Computed values

Within r2SCAN, an interstitial zinc atom (Zn_i) in PdNdP in No. 194 (remark: 4f moments left out) is found to have a voltage for one added Zn atom of -0.96 V, a volume that one added Zn atom takes up of 17.4 Å³ and a change of the cell's net moment with one Zn atom added of 0.00 μB.